Calculated properties

Calculations on LiZnPS₄ [I-4] (biaxially strained by -1.5% in the (001) plane) with SevenNet-l3i5 (machine-learned potential) yield an energy relative to the unstrained cell of 0.908 meV/atom and a mean in-plane stress, positive in tension of -0.437 GPa.
Calculations on HfZr₂SiO₈ [Pmm2] with PBE (remark: without LO-TO splitting) yield a highest zone-center phonon of 704 cm-1.